Computed values

## cubic CoSi (cobalt silicide) (No. 198), unsupported (100) film with a thickness of 1.75 nm, made, N = 32 atomic layers, both surfaces ending in Co/Si, truncated 1.32 Å above the next Co/Si layer, T = 300 K, J ∥ lower-conductance in-plane <100> axis, atomic-sphere-projected weights
r2SCAN meta-GGA results
remark: magnetic here, unlike the bulk, perhaps spuriously; functionals differ widely on its moments
share of the ballistic conductance (layer 19 from the top, Co): 4.9 %
share of the ballistic conductance (layer 20 from the top, Si): 0.3 %
share of the ballistic conductance (layer 21 from the top, Si): 0.4 %
share of the ballistic conductance (layer 22 from the top, Co): 6.4 %
share of the ballistic conductance (layer 23 from the top, Co): 8.5 %
share of the ballistic conductance (layer 24 from the top, Si): 0.5 %

## cubic IrAl intermetallic (No. 221), freestanding [110]-oriented nanowire, 1.21 nm in diameter,, periodic Al18Ir18 cell of 36 atoms, current parallel to the wire at 300 K, weighted by atomic-sphere projections
r2SCAN meta-GGA results
remark: magnetic here, unlike the bulk, perhaps spuriously; functionals differ widely on its moments
share of the ballistic conductance (on the undercoordinated atoms): 80.0 %

## hexagonal MoP (molybdenum phosphide) (No. 187), unsupported (0001) film with a thickness of 4.93 nm, made, 31 atomic layers, Mo-terminated on both sides, T = 300 K, transport along [11-20], projected onto atomic spheres
r2SCAN meta-GGA results
share of the ballistic conductance (layer 7 from the top, Mo): 5.4 %
share of the ballistic conductance (layer 8 from the top, P): 0.4 %
share of the ballistic conductance (layer 9 from the top, Mo): 5.3 %
share of the ballistic conductance (layer 10 from the top, P): 0.3 %
share of the ballistic conductance (layer 11 from the top, Mo): 5.4 %
share of the ballistic conductance (layer 12 from the top, P): 0.3 %

## tetragonal CuAl2 intermetallic (No. 140), unsupported (110) film with a thickness of 0.99 nm, made, 9-layer slab, Al-terminated on both sides, outermost Al–Al interlayer spacing 1.35 Å before relaxation, ordered F adlayer on the top surface at 4.9 atoms/nm², transport along [001] at 300 K, projected onto atomic spheres
r2SCAN meta-GGA results
share of the ballistic conductance (on the adsorbed F): 1.4 %
share of the ballistic conductance (layer 1 from the top, Al): 6.9 %
share of the ballistic conductance (layer 2 from the top, Al): 4.3 %
share of the ballistic conductance (layer 3 from the top, Cu): 22.9 %
share of the ballistic conductance (layer 4 from the top, Al): 5.5 %
share of the ballistic conductance (layer 5 from the top, Al): 10.0 %